1. Ga₆P₃SbAs₂ (Cm): PBEsol volume per atom 22.2 Å³/atom